{"compound": "chlorine-covered silicon (001) 2×1 surface", "system": "reaction GeH2(g) + Cl* → GeH2Cl* (insertion in a surface bond) at a surface Si atom, 2.36 nm² cell", "method": "HSE06-D3(BJ)//r2SCAN+rVV10", "remark": "not checked against measurements", "adsorption energy before reaction (negative if bound) [eV]": -0.55, "E(product) − E(separated reactants) [eV]": -1.92}
{"compound": "clean TiSi2(001) with the C54 structure", "system": "reaction [C2H6N]* + HfCl4 → Cl* + [C2H6N]HfCl3 at a full inhibitor layer of (dimethylamino)trimethylsilane (bound by SiMe3(NMe2) → SiC3H9* + C2H6N*; 1.3 per nm²), 1.57 nm² cell", "method": "rev-vdW-DF2//r2SCAN+rVV10", "remark": "not checked against measurements; the slab has a lower form", "net reaction energy with reactants and products at infinite separation [eV]": -0.52}
{"compound": "In-Zn-O in the amorphous phase (In:Zn at. ratio 1:1)", "system": "In atom (with a share of the trapped electrons; neighbours O at 2.08, 2.15, 2.26 and 2.31 Å; nearest metal In at 2.87 Å; 2.76 Å from the defect) at interstitial H (charge -1; as a hydroxyl; nearest metals Zn at 2.5 Å, Zn at 2.6 Å, Zn at 2.7 Å, In at 2.8 Å and Zn at 3.0 Å)", "method": "r2SCAN ΔSCF", "remark": "not checked against measurements; a learned potential made the glass; it may ionize in a larger cell; metals trap two of the electrons, and in HSE06 such forms are almost never as stable as charge +1; includes a lasting rearrangement of the glass; without the cell's charged background, about 0.2 eV higher per unit of positive charge", "In 3d chemical shift in binding energy, referenced to the average of all In sites in the defect-free film [eV]": -0.82}
{"compound": "interstitial molecular O2 in amorphous In-Ga-Zn-O with In:Ga:Zn of 3:2:1", "method": "DD-PBE0", "remark": "a learned potential made the glass; not checked against measurements, and a related check on crystals missed", "standard deviation over sites beside voids of the effective correlation energy U [eV]": 0.45}
{"compound": "non-crystalline HfO2 with 6.7 surface OH groups per square nanometer", "system": "reaction O-H* + HfCp2Cl2 → O-Hf(C5H5)2Cl* + HCl (HfCp2Cl2 = dichlorobis(cyclopentadienyl)hafnium), 1.19 nm² cell", "method": "HSE06-D3(BJ)//r2SCAN+rVV10", "remark": "not checked against measurements; one patch of a glass that a learned potential made", "ΔEr for forming the adsorbed products from the non-interacting reactants [eV]": -1.02, "net reaction energy with reactants and products at infinite separation [eV]": -0.49, "byproduct desorption energy, E_des [eV]": 0.53}
{"compound": "monoclinic ZrO2", "space_group": "P21/c", "system": "interstitial Na", "method": "r²SCAN", "nearest-neighbor Na-O distance (charge state 0) [angstrom]": 2.07}
{"compound": "aqueous [Zn(C3H2O4)2(H2O)]²⁻", "system": "trigonal bipyramidal, singlet, ligand bound by 4 carboxyl O; ligand, in any protonation state: malonate", "method": "ωB97M-V/SMD//B3LYP-D4 with no outer waters", "IAO partial charge of Zn [e]": 1.56, "mean intrinsic atomic orbital charge per malonate ligand [e]": -1.81, "IAO charge on the water ligand [e]": 0.06, "charge of the most positive hydrogen atom in the intrinsic atomic orbital basis [e]": 0.434}
{"compound": "gas-phase reaction TaI2 → TaI + I", "method": "a collision-limit estimate on ωB97M(2)//PBE0-D3(BJ)", "remark": "not checked against measurements; a ground state's spin is unsure; spin-orbit coupling is treated only roughly", "common logarithm of an upper bound on the high-pressure-limit rate constant in s⁻¹ at 200 °C": -28.3, "common logarithm of an upper bound on the high-pressure-limit rate constant in s⁻¹ at 300 °C": -20.5, "common logarithm of an upper bound on the high-pressure-limit rate constant in s⁻¹ at 400 °C": -15.1}
{"compound": "rutile TiO2", "system": "Ir_Ti", "method": "r²SCAN", "remark": "this charge state isn't settled", "nearest-neighbor Ir-O distance (charge state +3) [angstrom]": 1.89, "displacement of Ir from the lattice site in charge state +3 [angstrom]": 0.01}
{"compound": "Ru(0001)-(2×2) with 0.25 ML of O in hcp sites", "system": "surface Ru atom (bonded to 9 Ru, and to O of the adsorbate; 1.2 Å below the adsorbate-free surface's top heavy atom) beside intact adsorbed BuOH, coverage 0.99 per nm²", "method": "r2SCAN+rVV10", "lower end of the Ru–Ru bond-length range [angstrom]": 2.58, "largest bond length d(Ru–Ru) [angstrom]": 2.72, "length of the Ru-O bond to the adsorbed species [angstrom]": 2.24}
{"compound": "V_O defect in the interface region of a-Al2O3 on a-In3GaZn2O8", "system": "0.6 Å into the amorphous In3GaZn2O8 from interface 2, total charge 0, reaction: the O vacancy + H2 → 2 H on its cations", "method": "r2SCAN+rVV10", "remark": "one path at one site in one model; the products have a lower arrangement; not checked against measurements", "energy of the final state relative to the initial state [eV]": -0.45}
{"compound": "non-crystalline In–Ga–Zn oxide with [In]:[Ga]:[Zn] = 1:1:4", "system": "O atom (bonded to 1 Ga and 3 Zn at 1.92 to 2.04 Å), defect-free, quenched sample 3", "method": "r²SCAN", "remark": "such values missed their lab check; a learned potential made the glass", "¹⁷O quadrupole coupling constant (C_Q) [MHz]": -2.71, "asymmetry ηQ of the quadrupole coupling tensor": 0.62}